Calculated properties

PdNi3GeSi in P21/m by DFT (LDA) => electronic density of states near the Fermi level (within about 0.4 eV) 0.453 states/eV per atom
LaYNb2O8 in C2 by DFT (PBE) => cell volume per atom 13.5 Å^3/atom